We ran PBEsol+DMFT on the neutral Ni_Y defect in MgYNi₄ intermetallic (space group No. 216) (supercell of 24 atoms) and found that its largest lasting magnetic moment of any d shell in the paramagnetic regime is 0.314 μ_B and its largest instantaneous d-shell magnetic moment is 1.009 μ_B.
When the neutral V_Fe defect (site 1 of 2) in thallium iron sulfide Tl₂Fe₃S₄ (space group No. 12) (supercell of 36 atoms) is calculated with PBEsol+DMFT, the largest lasting magnetic moment of any d shell in the paramagnetic regime is 2.682 μ_B and the largest instantaneous d-shell magnetic moment is 2.899 μ_B.
When the Mo_Fe defect (site 3 of 4) in Fe₄Co₇Pt₃ intermetallic (space group No. 99) (x_Mo = 25%) is calculated with PBEsol+DMFT, the largest lasting magnetic moment of any d shell in the paramagnetic regime is 2.251 μ_B and the largest instantaneous d-shell magnetic moment is 2.577 μ_B.
When CaCrP2O7 (space group P-1) is calculated with PBEsol+DMFT (remark: not the ground state), the largest lasting magnetic moment of any d shell in the paramagnetic regime is 3.918 μ_B and the largest instantaneous d-shell magnetic moment is 3.963 μ_B.
When the neutral V_O defect (site 3 of 3) in barium lanthanum titanium oxide Ba₂LaTi₂O₇ (space group No. 139) (supercell of 24 atoms) is calculated with PBEsol+DMFT, the largest lasting magnetic moment of any d shell in the paramagnetic regime is 0.445 μ_B and the largest instantaneous d-shell magnetic moment is 1.385 μ_B.
When ordered Y₂Hf₀.₅Ti₀.₅IrSi₂ (space group No. 121) is calculated with PBEsol+DMFT, the largest lasting magnetic moment of any d shell in the paramagnetic regime is 0.180 μ_B, the largest instantaneous d-shell magnetic moment is 1.583 μ_B and the quasiparticle mass enhancement factor m*/mb is 1.026.
When the S_O defect (6-fold site) in lanthanum copper oxide La₂CuO₄ (space group No. 64) (1 of 16 replaced) is calculated with PBEsol+DMFT, the largest lasting magnetic moment of any d shell in the paramagnetic regime is 0.503 μ_B and the largest instantaneous d-shell magnetic moment is 0.925 μ_B.
We ran PBEsol+DMFT on CoPt₅ intermetallic (space group No. 65) and found that its largest lasting magnetic moment of any d shell in the paramagnetic regime is 1.793 μ_B, its largest instantaneous d-shell magnetic moment is 1.998 μ_B and its quasiparticle mass enhancement factor m*/mb is 2.850.